Simulation summary

With r2SCAN+rVV10, we obtain for the reaction O-H* + MoO2Cl2 → O-MoO2Cl* + HCl at a full inhibitor layer of butylphosphonic acid (bound by BuPO3H2 + OH* → PC4H10O3* + H2O; 3.4 per nm²) on amorphous TiO$_{2}$ with 4.1 OH/nm² (supercell area of 1.46 nm²) (remark: an unconfirmed saddle; one patch of a glass that a learned potential made) an atoms-in-molecules (AIM) charge of the reacting H atom at the transition state of 0.45 e, an atoms-in-molecules (AIM) charge of the reacting Mo atom at the transition state of 2.60 e and an atoms-in-molecules (AIM) charge of the reacting Cl atom at the transition state of -0.48 e.
Calculations on a Zn atom (bonded to 4 O at 1.99 to 2.05 Å) in In-Zn-O in the amorphous phase (In:Zn at. ratio 1:1) (quenched sample no. 3, free of defects) with r2SCAN with semicore states (remark: such values missed their lab check; a learned potential made the glass; the sign means little, as η is near 1) yield a ⁶⁷Zn NQCC (C_Q) of 22.4 MHz.
With LAK, we obtain for single missing O atom in a stack of amorphous Al$_{2}$O$_{3}$ between two Ru(0001) electrodes (3-fold Al-coordinated site in a-Al$_{2}$O$_{3}$, 5.5 Å from the electrode's outermost plane at interface 2, 10.5×10¹³ cm⁻²) (remark: one site in one model) a Bader electron transfer from the defect to the electrode of 1.37.
Calculations on gaseous Mo(PhEt)2 (PhEt: ethylbenzene) with ωB97X-D3(BJ) yield a μ of 0.42 D.
With RPBE, we obtain for the CsCl-type IrAl Σ13 (431)[$\bar{1}$11] symmetric tilt grain boundary (remark: not checked against measurements) a GBE (grain boundary energy) of 1.139 J m⁻².
Calculations on a freestanding NW (wire axis ∥ [111], D = 0.73 nm) of platinum (space group Fm$\bar{3}$m, #225) (19 atoms per unit cell) with DFT-PBEsol (remark: this method missed its lab check on elements' work functions) yield a work function of 5.13 eV.
Calculations on one hafnium atom incorporated on the nickel sublattice of NiSi at 0.3 Å below the Ni/Si-terminated (111) face (unit cell with b < a < c, Hf leaves the site during geometry optimization) with r2SCAN+rVV10 on rescaled rev-vdW-DF2 geometries (remark: the same calculation in rev-vdW-DF2 missed its lab check on pure metals) yield an energy to replace one nickel atom with hafnium, using solid hafnium and ferromagnetic solid nickel as reservoirs of 0.29 eV.
Calculations on the reaction Si2H6(g) → SiH3* + SiH3* (dissociative adsorption; SiH3 goes to the Si atom and SiH3 to the Ge atom) at the two atoms of one dimer (bare Si and bare Ge) on otherwise H-covered Si0.5Ge0.5(001)-2×1, strained to the lattice of Si (−2.0%) (2.36 nm² cell) with r2SCAN+rVV10 (remark: one random arrangement of the alloy) yield a ZPE contribution to the surface reaction barrier E$_{a}$, referenced to the adsorbed reactant of -0.06 eV, a zero-point vibrational contribution to the energy of the activated complex, relative to the separated reactants of -0.03 eV, a zero-point vibrational contribution to ΔE$_{ads}$ in the pre-reaction state of 0.03 eV and a ΔZPE of reaction (separated reactants → product) of 0.04 eV.